At the r2SCAN level, Hg3 S5 Se1 Zn3 [P3m1] shows a harmonic average of the effective mass of holes over crystal directions of 0.253 mₑ.